Within r2SCAN+rVV10 with HSE06 band edges, a Cr substitutional on Mg in MgEr$_{2}$Se$_{4}$ [#227] (optimal growth conditions for forming the defect) is found to have a charge-state +2 formation energy (E$_{F}$ at the VB maximum) of 0.07 eV, a charge-state +1 formation energy (E$_{F}$ at the VB maximum) of 0.20 eV, a charge-state 0 formation energy (E$_{F}$ at the VB maximum) of 0.92 eV and a charge-state -1 formation energy (E$_{F}$ at the VB maximum) of 2.66 eV.
The (211) surface of Sn$_{2}$Mg$_{4}$Ba [#136] (top layer Mg, then MgSn) was studied in DFT (r2SCAN), where its outward displacement of the outermost Mg atoms relative to the slab centre equals -0.09 Å.
A random solid solution of Cd$_{0.5}$Mg$_{0.5}$Se [#186] was studied in hybrid DFT (HSE06), where its calculated band gap in the presence of spin-orbit coupling equals 2.41 eV and its calculated bowing parameter b of the energy gap equals 0.47 eV.
Within DFT (r2SCAN), the (100) surface of SrNiGe3 [I4mm] (ending in SrNiGe3 over SrNiGe3) is found to have an outward displacement of the outermost Sr atoms relative to the slab centre of 0.05 Å and an outward displacement of the outermost Ni atoms relative to the slab centre of -0.25 Å.
Within r2SCAN+rVV10, the (100) surface of lead fluoroberyllate [#62] (top layer Pb, then F) is found to have a bulk CBM minus lowest unoccupied surface-state energy of 0.97 eV and a directionally averaged tensile surface stress of -0.1 N/m.
Within r2SCAN+rVV10, the (001) surface of BiIn2GaS6 [P21/m] (ending in S over S and Bi) is found to have a specific surface energy of 0.5 J m⁻².
Within r2SCAN with HSE06 band edges, a missing Ca atom in monoclinic calcium gallate (4e site (-0.0, 0.21, 0.13)) is found to have a zero-phonon line energy E$_{ZPL}$ for capture of an electron by the defect with charge -1 of 2.83 eV, a Franck–Condon relaxation energy on electron trapping by the -1 charge state of 1.53 eV, an average phonon energy for electron capture in charge state -1 of 51 meV, a Huang–Rhys factor S (lower bound, electron capture, q = -1) of 30.1, a classical CC-diagram barrier to nonradiative electron trapping by a defect of charge -1 of 0.28 eV and an emission maximum assuming radiative electron capture by a center of charge -1 of 1.31 eV.
A random solid solution of Hf$_{0.233}$Ta$_{0.767}$C [#225] was studied in DFT (r2SCAN), where its volume per atom equals 11 Å³/atom.
Within DFT (r2SCAN), the (10$\bar{1}$) surface of PtY$_{6}$Se$_{5}$ [#12] (top layer Y, then Y$_{4}$PtSe$_{5}$) is found to have a specific surface energy of 0.7 J m⁻².
A Li substitutional on Sr in tetragonal strontium stannate [#140] (optimal growth conditions for forming the defect) was studied in r2SCAN with HSE06 band edges, where its charge-state +1 formation energy (E$_{F}$ at the VB maximum) equals 2.33 eV, its charge-state 0 formation energy (E$_{F}$ at the VB maximum) equals 2.45 eV and its charge-state -1 formation energy (E$_{F}$ at the VB maximum) equals 3.44 eV.
Within DFT (r2SCAN), the (110) surface of MnPt8 [I4/mmm] (ending in 3 Pt over MnPt2) is found to have a local moment on the manganese atoms nearest the surface of 4.02 μ_B.
Within DFT (r2SCAN), the (001) surface of Sr$_{5}$Si$_{3}$ [#140] (top layer 2 Sr, then SrSi$_{2}$) is found to have a work function Φ of 2.9 eV.
Within r2SCAN+rVV10, a neutral missing Te atom in yttrium tritelluride [#63] (Wyckoff 4c, x = 0, y = 0.93, z = 0.25, tellurium-rich) is found to have a formation enthalpy of 0.5 eV.
The (100) surface of defect chalcopyrite zinc indium telluride (top layer Te, then Te and ZnIn$_{2}$, from the bulk band edges) was studied in r2SCAN+rVV10, where its electron affinity χ equals 4.5 eV.
The (101) surface of LaRh2Si2 [I4/mmm] (ending in half a plane of La over Rh) was studied in DFT (r2SCAN), where its specific surface energy equals 1.7 J m⁻².
Within hybrid DFT (HSE06), Pb on Bi's site in CaBi6V4O20 [P-1] (site 2i at 0.2 0.71 0.67) is found to have an E(1+/1-) - E$_{VBM}$ of 0.95 eV and an E$_{CBM}$ - E(1+/1-) of 3.03 eV.
The (11-1) surface of two-layer pseudowollastonite (CaSiO3) [C2/c] (ending in Ca over O, SiO, O and Ca, from the bulk band edges) was studied in hybrid DFT (HSE06), where its valence band maximum below the vacuum level equals 7.9 eV.
The (001) surface of SrCu$_{2}$Se$_{2}$O$_{6}$Cl$_{2}$ [#4] (top layer Cu, then SeO$_{2}$Cl) was studied in DFT (r2SCAN), where its outward displacement of the outermost Cu atoms relative to the slab centre equals -0.57 Å.
Within hybrid DFT (HSE06), a F substitutional on O in Mg$_{4}$Sb$_{2}$O$_{9}$ [#165] (12g site at (0.03, 0.35, 0.91)) (remark: further charges may be stable) is found to have an E(1+/1-) - E$_{VBM}$ of 3.83 eV and an E$_{CBM}$ - E(1+/1-) of 0.99 eV.
A substitutional Al atom paired with a substitutional As atom in carbon [#227] was studied in hybrid DFT (HSE06), where its binding energy for p-type limit, E$_{F}$ = E$_{v}$ (isolated defects minus complex) equals 0.30 eV, its binding energy for E$_{F}$ = E$_{v}$ + E$_{g}$/2 (isolated defects minus complex) equals -0.36 eV, its binding energy for n-type limit, E$_{F}$ = E$_{c}$ (isolated defects minus complex) equals -0.57 eV and its binding energy for neutral pair from neutral constituents (isolated defects minus complex) equals 3.86 eV.
Within PBE0, an Al substitutional on Si paired with an Al substitutional on Si in hafnon (hafnium orthosilicate) (remark: the host may rearrange around Al_Si–Al_Si(+1)) is found to have an E(1+/0) - E$_{VBM}$ of 0.82 eV.
Within r2SCAN+rVV10, CdBrCl [#160] is found to have an energy cost of exfoliation per unit area (ΔE$_{exf}$) of 12.3 meV/Å^2, an exfoliation energy per atom of 54 meV per atom, a work function difference ΔΦ between the two faces of the monolayer of 0.13 eV, a layer thickness z$_{max}$ − z$_{min}$ from atomic coordinates of 3.01 Å and a monolayer strain on release from the crystal of -0.2 %.
Interstitial Li in 1T-ZrSe2 [P-3m1] was studied in hybrid DFT (HSE06), where its E(1+/0) - E$_{VBM}$ equals 0.96 eV and its E$_{CBM}$ - E(1+/0) equals 0.00 eV.
Interstitial H in ordered Hf$_{0.75}$Zr$_{0.25}$S$_{2}$ [#166] was studied in DD-RSH-CAM (remark: further charges may be stable), where its E(1+/1-) - E$_{VBM}$ equals 1.91 eV and its E$_{CBM}$ - E(1+/1-) equals 0.03 eV.
The (102) surface of Ga$_{4}$Pt$_{3}$La [#123] (top layer Ga, then PtGa) was studied in DFT (r2SCAN), where its outward displacement of the outermost Ga atoms relative to the slab centre equals -0.17 Å.
Within DFT (r2SCAN), the (0001) surface of YbNaS$_{2}$ [#166] (top layer a half-occupied layer of Na, then S) is found to have a directionally averaged tensile surface stress of -0.4 N/m.
A Mg substitutional on Tb in AlTbSr$_{2}$Se$_{5}$ [#36] (optimal growth conditions for forming the defect) was studied in r2SCAN+rVV10 with HSE06 band edges, where its charge-state +1 formation energy (E$_{F}$ at the VB maximum) equals 0.85 eV, its charge-state 0 formation energy (E$_{F}$ at the VB maximum) equals 0.97 eV and its charge-state -1 formation energy (E$_{F}$ at the VB maximum) equals 1.44 eV.
A Be substitutional on B in RbZn$_{4}$B$_{3}$O$_{9}$ [#13] (Wyckoff 2f, x = 0.5, y = 0.65, z = 0.25) was studied in r2SCAN with HSE06 band edges (remark: further charges may be stable), where its emission FWHM at 300 K for electron capture in charge state 0 equals 0.66 eV.
The (101) surface of Ca$_{5}$Si$_{3}$ [#140] (top layer Ca, then Ca and Si and, on the other side, top layer Ca, then Si, Ca, Si, Ca and Si) was studied in DFT (r2SCAN), where its avg. surface energy γ$_{s}$ equals 0.93 J m⁻² and its average tensile surface stress (τ$_{11}$ + τ$_{22}$)/2 equals 0.6 N/m.
Within r2SCAN with HSE06 band edges, an I substitutional on Te in Sr$_{2}$TeF$_{2}$ [#139] (optimal growth conditions for forming the defect) is found to have a formation energy (E$_{F}$ = E$_{g}$/2) of -0.58 eV.
Within r2SCAN+rVV10, the (100) surface of Ca$_{5}$Sb$_{2}$As$_{2}$ [#64] (top layer As, then 2 Ca, from the bulk band edges) is found to have a valence band maximum below the vacuum level of 4.5 eV.
Within hybrid DFT (HSE06), Si on P's site in Sr3P14 [P21/c] (site 4e at 0.38 0.71 0.73) (remark: further charges may be stable) is found to have an E(1+/1-) - E$_{VBM}$ of 0.84 eV and an E$_{CBM}$ - E(1+/1-) of 1.70 eV.